DFT results

pyrochlore lutetium titanate by PET-OMAD-S+D3(BJ) (machine-learned potential) → cell volume per atom 11 Å^3/atom
tetragonal ZnY$_{2}$ScN (No. 123) by DFT-HSE06 → cell volume per atom 20 Å^3/atom
monoclinic Sc2HgSe2Te2 (C2), (001) biaxial strain, ε = -1.5% by DFT-PBEsol → elastic strain energy 1.549 meV per atom, direction-averaged in-plane stress σ$_{ip}$ (positive for tension) -0.505 GPa
rhombohedral MgCdSn$_{2}$O$_{6}$ (No. 146) by MACE-MPA-0 (machine-learned potential) → compression modulus 160 GPa
monoclinic ZrS$_{2}$Br$_{2}$ (No. 12) by r2SCAN+D3(BJ) → calculated bandgap energy 1.7 eV
Hf3Mn2In (Cmmm) by MACE-MPA-0 (machine-learned potential) (remark: without LO-TO splitting) → highest optical phonon frequency at Γ 188 cm-1
monoclinic Lu$_{6}$P$_{3}$TeSe$_{2}$ (No. 12) by PET-MAD-S 1.6 (machine-learned potential) (remark: without LO-TO splitting) → highest optical phonon frequency at Γ 333 cm-1
r-boron nitride (No. 160), +2% axial strain in the [11$\bar{2}$0] direction by r2SCAN+rVV10 → lowest optical phonon frequency at Γ (imaginary shown as negative) 764.3 cm-1, κ$_{l}$,avg (300 K) 355.9 W/mK, κ$_{L}$ (⊥ c, 300 K) 527.5 W/mK, average lattice thermal conductivity of the isotopically pure crystal at 300 K 416.7 W/mK; vs measured: unstrained BN (cubic, F-43m): thermal conductivity 740 W/(m K) (296 K); unstrained BN (phase not stated): thermal conductivity 390 W/(m K) (in the basal plane, 300 K, pyrolytic, parallel to layers, 95.6% dense)
rhombohedral FrKI$_{2}$ (No. 166) by DFT-HSE06 → calculated direct band gap 4.566 eV
tetragonal Mg$_{4}$Zn$_{3}$O$_{7}$ (No. 139), under biaxial strain of -1.5% in the (001) plane by DFT-r2SCAN → elastic strain energy 4.519 meV per atom, direction-averaged in-plane stress σ$_{ip}$ (positive for tension) -5.160 GPa
CaZrIr2Al (I-4m2) by DFT-HSE06 (remark: without LO-TO splitting) → highest optical phonon frequency at Γ 317 cm-1
tetragonal TaPd (No. 129), -1.6% axial strain in the [100] direction by HISS (remark: without LO-TO splitting) → highest optical phonon frequency at Γ 214 cm-1
cubic Zn$_{7}$Al (No. 225) by DFT-HSE06 → calculated bandgap energy 0.0 eV
cubic Zn$_{2}$Si (No. 225), under biaxial strain of -2% in the (001) plane by DFT-PBEsol → electronic density of states near the Fermi level (within about 0.2 eV) 0.219 states/eV per atom, Fermi-surface average of v$_{F}$ 9.829 10⁵ m/s, elastic strain energy 4.541 meV per atom, direction-averaged in-plane stress σ$_{ip}$ (positive for tension) -1.919 GPa
orthorhombic Mg$_{3}$STe$_{2}$ (No. 44) by DFT-PBEsol → CBM effective mass 0.20 m₀
tetragonal CaHf$_{2}$Pt$_{3}$ (No. 123) by DFT-PBEsol (remark: without LO-TO splitting) → highest optical phonon frequency at Γ 191 cm-1